Within TM, NiIrCr [P2_1/m, No. 11] is found to have a density of states N(E) averaged over approximately EF ± 0.2 eV of 0.810 states/eV per atom.